| Crystal | Space group | System | Functional | Remark | Ballistic conductance [G₀] | Ballistic conductance per cross-sectional area [×10¹⁵ S/m²] | Ratio to the bulk's ballistic conductance per area | Ratio to the bulk's conductivity (at the same constant relaxation time) |
|---|---|---|---|---|---|---|---|---|
| Al3Pd2 | P-3m1, no. 164 | free-standing [2-1-10] nanowire (d = 1.2 nm), 30 atoms per repeat, as Al18Pd12, 300 K, current along the wire | RPBE on rescaled r2SCAN geometries | not checked against measurements | 6.68 | 0.445 | 0.816 | 0.469 |